DFT results

[r2SCAN meta-GGA] In3Au2AgY2Ba (Amm2, #38): D(E_F) = 0.44 per eV per atom
[r2SCAN meta-GGA] TiMn3Cu2S8 (R-3m, #166): D(E_F) = 0.39 per eV per atom
[r2SCAN meta-GGA] FeHf4S8 (C2/m): D(E_F) = 0.31 per eV per atom
[r2SCAN meta-GGA] ordered Y2CTe0.5S0.5 (P-6m2, #187): D(E_F) = 0.13 per eV per atom